Computed values

Calculations on Ti on Si's site next to a vacancy of C in 4H-SiC in P63mc (in its lowest form at each charge) with DFT-r2SCAN (remark: not checked against measurements) yield a lowest principal value of the elastic dipole (positive if it expands the crystal) (charge +2, Fermi level at the valence band top) of -7.1 eV, a middle principal value of the elastic dipole (positive if it expands the crystal) (charge +2, Fermi level at the valence band top) of 4.6 eV and a highest principal value of the elastic dipole (positive if it expands the crystal) (charge +2, Fermi level at the valence band top) of 10.4 eV.